Simulation summary

Calculations on WMoO6 (space group P-43m) with hybrid DFT (HSE06) yield a volume of 14 Å³/atom.
With DFT (r2SCAN), we obtain for a (10-17)-oriented surface of rhombohedral Fe4CoGa2 intermetallic (space group R-3m, No. 166) an electron work function of 4.7 eV.